Simulation summary

compound; space group; method; magnetic moment per atom [Bohr magnetons per atom]
Co4Si; No. 164; r2SCAN; 1.2